DFT results

Si(110):H, one H on each top Si atom, after substituting F for 4.8 H per nm², removal of one surface atom as SiF2(g), 1.25 nm² surface cell / r²SCAN+rVV10 (remark: not checked against measurements; an upper bound) / energy of removal at the most favourable site found, using surface ligands where any are needed 4.60 eV